Q: What does r²SCAN+rVV10 give for the band of the O-H stretch of hydrogen-bonded OH bonded to two Al and Hf (the lower in wavenumber of 2 such; one mode per cell) at the reacting site after the step O-H* + Hf(OMe)4 → O-Hf(OMe)3* + MeOH on hydroxylated α-Al2O3(0001), with 15.3 bridging OH per nm² (1.4 nm² cell) (remark: not checked against measurements; the product may have lower forms)?
A: The IR intensity per cell with the field normal to the surface is 1.8 km/mol.

Task: estimate the r2SCAN meta-GGA result for a complex of fluorine incorporated on the oxygen sublattice and fluorine incorporated on the oxygen sublattice in sinoite (disilicon dinitride oxide) (lowest formation energy configuration for each q) (remark: the pair may not be bound; not checked against measurements).
Answer: P_min (q = -2, EF at VBM), lowest principal value of the elastic dipole tensor Pij (P > 0 for expansion) -19.2 eV, middle principal elastic dipole moment at charge -2, Fermi level at VBM (sign convention: positive expands the crystal) -1.9 eV and largest principal elastic dipole component, q = -2, Fermi level referenced to and set at the VBM (positive sign for lattice dilation) 2.1 eV

Q: What does r2SCAN meta-GGA give for Hf on In's site next to a vacancy of O in bixbyite In2O3 [Ia-3] (on the In site with 6 O neighbours at a mean 2.19 Å, net spin 1 μB at charge +2 and 0 μB at charge +1) (remark: the pair isn't bound at some charges; from an extrapolated curve; such values missed their lab check)?
A: The lattice relaxation energy in charge state +1, starting from the relaxed structure of charge state +2 is 0.43 eV and the SHR in charge state +1, from the geometry of charge state +2 is 19.

Q: What does RPBE//rev-vdW-DF2 give for the splitting of CCHCHCCHC* into CHCCHCHC* + C* on Mo/Si mixed-terminated MoSi₂(110) (tetragonal phase) (remark: not checked against measurements)?
A: The reaction energy E_rxn, non-interacting separate adsorbates is 0.35 eV.

Q: What does LAK on r²SCAN geometries give for an O atom (bonded to 2 Ga and 1 Zn at 1.86 to 1.89 Å) in amorphous In-Ga-Zn oxide (In:Ga:Zn = 1:4:1) (defect-free, quenched sample 5) (remark: such values missed their lab check; a learned potential made the glass)?
A: The ¹⁷O C_Q is 4.73 MHz.

Q: What does HSE06 on r²SCAN geometries give for a hydroxyl's O at interstitial H (charge -1; with two electrons trapped on metals) in amorphous oxide of In and Ga in the atomic ratio 3:1 (remark: such values missed their lab check; a learned potential made the glass; most sites may ionize in a larger cell; some sites aren't minima in HSE06; some sites include a lasting rearrangement of the glass; most sites are probably less stable than at charge +1)?
A: The mean magnitude of the ¹⁷O quadrupolar coupling constant C_Q over 32 sites is 5.41 MHz, the lower end of the range of ¹⁷O C_Q magnitudes across 32 sites is 1.40 MHz, the greatest magnitude of C_Q = e²qQ/h for ¹⁷O among 32 sites is 7.36 MHz, the 1σ width of the distribution of oxygen-17 quadrupolar coupling (C_Q) magnitudes over 32 sites is 1.29 MHz, the magnitude of the ¹⁷O quadrupole coupling constant C_Q (e²qQ/h), mean of 13 sites bonded to 2 In is 6.00 MHz and the site-averaged magnitude of C_Q for ¹⁷O coordinated to 2 In and 1 Ga (5 sites) is 5.85 MHz.

Q: What does r2SCAN meta-GGA give for F-substituted cubic SrTiO₃ (Pm-3m) ([F] = 6.2×10²⁰ cm⁻³, 1.23% of O sites) (periodically repeated neutral dopants, lattice constants fixed at the undoped r2SCAN values) (remark: the same calculation in HSE06 missed its lab check; forms that distort the whole host were lower)?
A: The relative shift in the optical (conductivity) effective mass caused by the spin–orbit interaction (undoped host, rigid-band model, matched electron concentration) is 2 %.

Task: estimate the optB88-vdW//rev-vdW-DF2 result for the surface reaction Si₃H₈* → SiH₃SiH₂SiH₂* + H* on NiSi (111), Ni/Si-terminated, carrying 1.9 Cp per nm² beforehand (slab area 1.54 × 10⁻¹⁴ cm² per cell) (remark: the same calculation in rev-vdW-DF2 missed its lab check on clean surfaces' barriers; getting through the layer probably has a higher barrier).
Answer: ETS − EIS, with the adsorbed reactant as initial state 0.31 eV, ETS − E(separately adsorbed products) 1.61 eV and transition-state energy relative to the gas-phase reactant -0.48 eV

Task: estimate the PBE0-D3(BJ)//ωB97X-D3(BJ) result for the gas-phase dissociative electron attachment e⁻ + LaEt2(OH) → LaEt(OH)⁻ + C2H5 (remark: not checked against measurements).
Answer: 0 K thermochemical threshold energy 1.93 eV

Task: estimate the TASK result for an O vacancy near the interface of Al2O3/SiO2 on Si(001) (0.9 Å into the amorphous SiO2 from interface 4, the lower (001) face of Si against SiO2, at a site bonded to 2 Si) (remark: one site in one model; includes a wider rearrangement of the stack; not converged with the cell's size; the same calculation in HSE06 missed its lab check).
Answer: effective correlation energy U_eff at charge state +1 -2.66 eV

Q: What does r²SCAN+rVV10//rev-vdW-DF2 give for adsorbed N₂H₄ → adsorbed NH₂NH + adsorbed H on Ru(0001) bearing 1.3 adsorbed chd per nm² (1.59 nm² cell, chd: 1,3-cyclohexadiene) (remark: the same calculation in rev-vdW-DF2 missed its lab check on clean surfaces' barriers; the search may have missed a lower arrangement of the layer)?
A: The ETS − EIS, with the adsorbed reactant as initial state is 0.83 eV and the ETS − E(separately adsorbed products) is 1.74 eV.

Q: What does r²SCAN + Kubo-Greenwood on PBEsol geometries give for amorphous Ti45Si30N25 (melt-quenched, atoms at rest) (remark: this method missed its lab check on glasses; quenched so fast that a real film may be bonded otherwise; a learned potential made the glass)?
A: The ρ0 is 222 μΩ·cm.